First-principles data

| crystal | space group | case | method | remark | Cu diffusion activation energy E_a (pristine crystal, MD with a DFT-corrected MLIP) [eV] |
|---|---|---|---|---|---|
| copper(I) selenide (Cu₂Se) | P4₃2₁2, #96 | element: Cu, temperature: 600, vacancies: 0 | PET-MAD corrected by r2SCAN, by classical dynamics | from a line fitted to a curved Arrhenius plot | 0.25 |